DFT results

Within DFT (r2SCAN), V2RhPt5 [Pbam] is found to have a worst-axis resistivity scaling figure of merit ρ_0 × λ of 12.7 ×10⁻¹⁶ Ω m² and a transport spin polarization of 11 %.
RhSr₄Cl₃ [P2/c] was studied in r2SCAN+rVV10, where its worst-axis resistivity scaling figure of merit ρ_0 × λ equals 452 ×10⁻¹⁶ Ω m².
PtPd₅Sb₂ [Pbam] was studied in DFT (r2SCAN), where its worst-axis resistivity scaling figure of merit ρ_0 × λ equals 14.1 ×10⁻¹⁶ Ω m².
InAu₆Zr [C2/m] was studied in DFT (r2SCAN), where its worst-axis resistivity scaling figure of merit ρ_0 × λ equals 39.2 ×10⁻¹⁶ Ω m².
Within DFT (r2SCAN), Hf₃P₂ [Pnma] is found to have a worst-axis resistivity scaling figure of merit ρ_0 × λ of 32.6 ×10⁻¹⁶ Ω m².
ZrCe₂Rb₃S₆ [C2/m] was studied in r2SCAN+rVV10, where its worst-axis resistivity scaling figure of merit ρ_0 × λ equals 236 ×10⁻¹⁶ Ω m² and its transport spin polarization equals 36 %.
Within DFT (r2SCAN), hexagonal ε-NbN is found to have a worst-axis resistivity scaling figure of merit ρ_0 × λ of 36.2 ×10⁻¹⁶ Ω m².
CuPd₃Te [P2₁/m] was studied in DFT (r2SCAN), where its worst-axis resistivity scaling figure of merit ρ_0 × λ equals 24.1 ×10⁻¹⁶ Ω m².
ReAg₃Br₆Cl₂ [C2/m] was studied in r2SCAN+rVV10, where its worst-axis resistivity scaling figure of merit ρ_0 × λ equals 143 ×10⁻¹⁶ Ω m² and its transport spin polarization equals 100 %.
Within DFT (r2SCAN), HfZr3V8 [R3m] is found to have a worst-axis resistivity scaling figure of merit ρ_0 × λ of 13.7 ×10⁻¹⁶ Ω m² and a transport spin polarization of 11 %.
Zn₁₁RhHf [C2/m] was studied in DFT (r2SCAN), where its worst-axis resistivity scaling figure of merit ρ_0 × λ equals 17.7 ×10⁻¹⁶ Ω m².
Within DFT (r2SCAN), Sn₃AuNi₄La₂ [P4̄m2] is found to have a worst-axis resistivity scaling figure of merit ρ_0 × λ of 28.1 ×10⁻¹⁶ Ω m².
Within DFT (r2SCAN), Sr2ZnGa [P21/m] is found to have a worst-axis resistivity scaling figure of merit ρ_0 × λ of 45.0 ×10⁻¹⁶ Ω m².
Within DFT (r2SCAN), GaCuNiLa [R3m] is found to have a worst-axis resistivity scaling figure of merit ρ_0 × λ of 27.6 ×10⁻¹⁶ Ω m².
Within r2SCAN+rVV10, Bi2CuMnSe5 [Cmc21] is found to have a worst-axis resistivity scaling figure of merit ρ_0 × λ of 104 ×10⁻¹⁶ Ω m² and a transport spin polarization of 100 %.
MgPd3Al9 [C2/m] was studied in DFT (r2SCAN), where its worst-axis resistivity scaling figure of merit ρ_0 × λ equals 23.9 ×10⁻¹⁶ Ω m².